DFT results

SevenNet-0 (machine-learned potential) gives Mg₃NiPd₂Ga₃ (space group P-62m, no. 189) a bulk modulus of 88 GPa.
HSE predicts that Ni2AgAl3 (space group P4/mmm) has a bulk modulus of 134 GPa.
SevenNet-0 (machine-learned potential) gives La₂Al₂Se (space group R-3m, no. 166) a bulk modulus of 70 GPa.
r²SCAN gives ordered Cs₂AuAs₀.₅P₀.₅ (space group Amm2, no. 38) a bulk modulus of 19 GPa.
GGA-PBEsol predicts that GdBiO₄ (space group P2₁/c, no. 14) has a bulk modulus of 124 GPa.
MACE-MPA-0 (machine-learned potential) predicts that V₃MnRe₂Co₃Pt₃ (space group P-1, no. 2) has a bulk modulus of 226 GPa.
GGA-PBEsol gives NbTi2SiC4 (space group P3m1) a bulk modulus of 186 GPa.
GGA-PBEsol gives Sr2CdPAs (space group Cmc21) a bulk modulus of 47 GPa.
PET-OMat-S (machine-learned potential) gives Hf₂TiPd₂Ni₂As₄ (space group Pm, no. 6) a bulk modulus of 129 GPa.
MACE-MPA-0 (machine-learned potential) predicts that Sr₈BiSb₃O₂ (space group Amm2, no. 38) has a bulk modulus of 41 GPa.
MACE-MPA-0 (machine-learned potential) gives Mg2Cd3ZnTe6 (space group Cm) a bulk modulus of 35 GPa.
GGA-PBEsol gives Ca3PClIBr (space group Pmmm) a bulk modulus of 39 GPa.
GGA-PBEsol predicts that Ba₂HgIn (space group Immm, no. 71) has a bulk modulus of 27 GPa.
GGA-PBEsol gives Nb₂AuC (space group R3m, no. 160) a bulk modulus of 210 GPa.
r²SCAN gives CuCd2InS4 (space group I-42m) a bulk modulus of 67 GPa.
EAM (force field) gives Ti₂TaAl₉ (space group C2/m, no. 12) a bulk modulus of 78 GPa.